Computed values

Within harmonic transition-state theory on r2SCAN+rVV10//rev-vdW-DF2, SiIN(C(CH₃)(NCH₃))(CH₃)_ad → Me-amd_ad + SiI_ad at the (011) surface of IrSi (Si-terminated, axis convention b < a < c) (Me-amd: N,N'-dimethylacetamidinate) (remark: the same calculation in rev-vdW-DF2 missed its lab check on barriers; an adsorbate has partly split) is found to have a log10 of the backward rate constant in site⁻¹ s⁻¹ at 300 °C and unit coverages of 9.1.
the reaction of adsorbed HI with adsorbed O to give adsorbed OH and adsorbed I on the (110) surface of IrAl terminated by both Al and Ir was studied in r2SCAN+rVV10//rev-vdW-DF2 (remark: not checked against measurements), where its reaction energy with each species adsorbed separately equals -1.55 eV.
Within optB88-vdW//rev-vdW-DF2, the reaction O2* → 2 O* on Si-terminated tetragonal MoSi2(112) precovered with 12.1 O per nm² (1.24 nm² cell) (remark: the same calculation in rev-vdW-DF2 missed its lab check on clean surfaces' barriers; the surface itself rearranges; it may split as it lands; the layer has a lower arrangement that the search missed; the layer rearranges into a higher form than its reference, and a lower one may exist; may include a further rebuilding of the surface; the path may rise further; only an estimate, as no saddle converged) is found to have an activation energy from the adsorbed reactant of 0.93 eV.
Within r2SCAN+rVV10//rev-vdW-DF2, RhO(hfac)* on Rh(211) (hfac: hexafluoroacetylacetonate) (remark: the same calculation in rev-vdW-DF2 missed its lab check; the slab's lower magnetic state isn't used) is found to have an E_form (ref. Rh(s), H₂O(g), CH₄(g), HF(g), H₂(g)) of 8.68 eV.
Within r2SCAN+rVV10, an unsupported (001) nanosheet comprising 6 cationic layers of orthorhombic Pca21-ZrO₂ (polar axis: c, cell: 1x2 (53 Å²), adsorbates per cell: 2 each of OH⁻ (positive face) and H⁺ (negative face), dopants per cell: 2 Al on Zr sites (middle layers), O vacancies per cell: 1) (remark: not checked against measurements; the doped film is only metastable) is found to have an energy to dissolve Al from α-alumina, with the displaced host cations forming monoclinic ZrO₂ of 1.115 eV per Al.
wurtzite-phase Al₀.₆₇Sc₀.₃₃N in which 2.08% of the anions are replaced by carbon and 2.08% by oxygen (zero pressure, one Al₃₂Sc₁₆CN₄₆O SQS) was studied in GGA-PBEsol (remark: not checked against measurements), where its a-axis length equals 3.275 Å and its cell length c equals 4.958 Å.
Within HSE06 on r2SCAN+rVV10 geometries, Ta-doped 2H-WS₂ (P63/mmc) with 4.17% of W sites substituted (7.7×10²⁰ cm⁻³) (neutral dopants periodically arranged in the layered bulk, cell fixed to the undoped r2SCAN+rVV10 one, spin-orbit interaction omitted) (remark: this method missed its lab check) is found to have a theoretical Eg(doped) − Eg(undoped), taken between host-like band edges of -0.087 eV.
Within r2SCAN+rVV10, an unsupported w-GaN(112̄0) film (P6_3mc, 10 cation layers) (1 HF(ads) per side per cell, cell area 29 Å²) (remark: the same calculation in HSE06 missed its lab check; sensitive to the arrangement of H; the k-mesh can miss a band edge) is found to have an ionisation energy from the bulk band edge (mean of both faces) of 7.01 eV.